Task: estimate the WC result for tetragonal LaOF [P4/nmm].
Answer: theoretical band gap Eg 4.67 eV

Task: estimate the DFT (r2SCAN) result for AgHg2InTeSe3 [Cm].
Answer: theoretical band gap Eg 0.00 eV

Q: What does PBEsol0 give for Al3As2Sb [P3m1]?
A: The theoretical band gap Eg is 1.99 eV.

Q: What does HISS give for In4SSeTe2 [R3m]?
A: The theoretical band gap Eg is 1.27 eV.